First-principles data

HISS gives NiTaSi [No. 216] ((001)-plane biaxial strain: +2%, cell clamped out of plane) (remark: without LO-TO splitting) a highest zone-center phonon frequency of 310 cm-1.
PBEsol gives NiTi₃N [No. 63] (at the lattice parameters of Zr₃NiN) (remark: without LO-TO splitting) a highest zone-center phonon frequency of 413 cm-1.
r2SCAN predicts that WTi3 [Cmmm] (remark: without LO-TO splitting) has a highest zone-center phonon frequency of 188 cm-1.
r2SCAN gives Na2AgF3 [Immm] (remark: without LO-TO splitting) a highest zone-center phonon frequency of 304 cm-1.